Simulation summary

At the HSE06 level, a Si dangling bond (backed by three O) with added OH near the interface of nitrided SiO2 on Si(001) (z = 5.9 Å into amorphous SiO₂, with z = 0 at interface 1) (remark: one site in one model; the site was built around H, so may be tight; a lower structure may be missing; not checked against measurements) shows a binding energy (positive if bound) relative to a free OH radical (charge 0 before and after) of 5.54 eV, a binding energy (positive if bound) relative to a free OH radical (Fermi level at the VBM of Si) of 5.36 eV, a binding energy (positive if bound) relative to a free OH radical (Fermi level at mid-gap of Si) of 5.54 eV and a binding energy (positive if bound) relative to a free OH radical (Fermi level at the CBM of Si) of 5.54 eV.